WC predicts that YScN$_{2}$ [C2/m, #12] (remark: doubtful: it includes the strain energy of another functional's geometry) has an energy relative to the C2 order of -0.279 meV/atom.
r2SCAN meta-GGA predicts that SrAu$_{2}$GeS$_{2}$Se$_{2}$ [P2$_{1}$2$_{1}$2, #18] (P21212-type order, 46% pairs of dissimilar atoms) (remark: doubtful: the cells may differ in a second way, such as a distortion that only some of them made, so their differences needn't come from the stated change) has an energy relative to the C2 order of -16.37 meV/atom.
r2SCAN+D3(BJ) predicts that CuAgCdSiSe$_{2}$Te$_{2}$ [Ama2, #40] (remark: doubtful: it includes the strain energy of another functional's geometry) has an energy relative to the C2 order of 8.297 meV/atom.
r2SCAN meta-GGA gives Be$_{2}$Ge$_{2}$PSbAs$_{2}$ [P1, #1] (P1-type order, 67% pairs of dissimilar atoms) (remark: doubtful: a label or description may not fit the structure that was computed) an energy relative to the C2 order of 0.010 meV/atom.
WC gives Zn$_{2}$Ge$_{2}$PAs$_{3}$ [P1, #1] (P1-type ordering) (remark: doubtful: it includes the strain energy of another functional's geometry) an energy relative to the C2 order of 34.46 meV/atom.
PBEsol0 gives Ag$_{2}$Al$_{2}$STe$_{3}$ [P1, #1] (P1-type order, 50% pairs of dissimilar atoms) (remark: doubtful: it includes the strain energy of another functional's geometry) an energy relative to the C2 order of 0.034 meV/atom.
mBEEF predicts that HfZrTaNbSn2 [Aem2] (remark: doubtful: it includes the strain energy of another functional's geometry) has an energy relative to the C2 order of 0.877 meV/atom.
r2SCAN meta-GGA predicts that MgLi$_{2}$SiS$_{2}$Se$_{2}$ [Fmm2, #42] (remark: doubtful: it includes the strain energy of another functional's geometry) has an energy relative to the C2 order of 4.705 meV/atom.
GGA-PBEsol gives GaAlBAs$_{2}$P [P2$_{1}$, #4] (remark: doubtful: it relaxed to a cell whose proportions differ from the given one's by over 8%) an energy relative to the C2 order of -0.152 meV/atom.
HSE12s gives NbWCu2Al4 [C222] (C222 ordered phase) (remark: doubtful: it includes the strain energy of another functional's geometry) an energy relative to the C2 order of -1.288 meV/atom.
optB88-vdW predicts that Cu2ZnSnS2Se2 [P1] (P1 order with 67% unlike pairs) (remark: doubtful: it includes the strain energy of another functional's geometry) has an energy relative to the C2 order of -3.249 meV/atom.
GGA-PBEsol gives Y3LuS4Te2 [P-1] (P-1 order with 36% unlike pairs) an energy relative to the C2 order of -0.132 meV/atom.
MACE-MPA-0 (machine-learned potential) gives Ag$_{2}$HgSnS$_{2}$Se$_{2}$ [P1, #1] (P1-type order, 67% pairs of dissimilar atoms) an energy relative to the C2 order of 23.91 meV/atom.
PET-OMAD-S (machine-learned potential) predicts that Li$_{2}$Al$_{2}$SeS$_{3}$ [Fmm2, #42] (P1-type order, 67% pairs of dissimilar atoms) has an energy relative to the C2 order of 16.98 meV/atom.
PET-OMat-S (machine-learned potential) gives Ag2Ga2SSe3 [P1] (P1 order with 67% unlike pairs) an energy relative to the C2 order of -0.102 meV/atom.
r2SCAN-L gives La$_{4}$PdPt$_{3}$Si$_{4}$ [P1, #1] (P1-type ordering) (remark: doubtful: it includes the strain energy of another functional's geometry) an energy relative to the C2 order of 0.243 meV/atom.
PET-MAD-S 1.6 (machine-learned potential) predicts that MgCd$_{2}$Te$_{3}$ [C222, #21] (C222-type order, 27% pairs of dissimilar atoms) has an energy relative to the C2 order of 0.279 meV/atom.
PBEsol+D3(BJ) predicts that Mg$_{2}$Sn$_{2}$PAs$_{3}$ [Amm2, #38] (remark: doubtful: it includes the strain energy of another functional's geometry) has an energy relative to the C2 order of 64.87 meV/atom.
r2SCAN+rVV10 gives Be$_{2}$Si$_{2}$P$_{3}$As [Pm, #6] (P1-type order, 50% pairs of dissimilar atoms) (remark: doubtful: it includes the strain energy of another functional's geometry) an energy relative to the C2 order of 80.78 meV/atom.
SCAN+rVV10 gives Sr3PbCu2O6 [P-1] (P-1 order with 44% unlike pairs) (remark: doubtful: it includes the strain energy of another functional's geometry) an energy relative to the C2 order of 2.874 meV/atom.
r2SCAN meta-GGA predicts that SrAg2GeS2Se2 [P1] (P1 order with 50% unlike pairs) has an energy relative to the C2 order of 0.504 meV/atom.
Stillinger-Weber (force field) gives Zn$_{2}$Cd$_{2}$S$_{2}$SeTe [Fmm2, #42] an energy relative to the C2 order of 3.469 meV/atom.
PET-MAD-S 1.6 (machine-learned potential) predicts that Mg$_{2}$Ge$_{2}$P$_{3}$As [C2, #5] (P1-type order, 67% pairs of dissimilar atoms) has an energy relative to the C2 order of 0.053 meV/atom.
BLYP gives ZrTiN$_{2}$ [C2/m, #12] (remark: doubtful: it includes the strain energy of another functional's geometry) an energy relative to the C2 order of -3.616 meV/atom.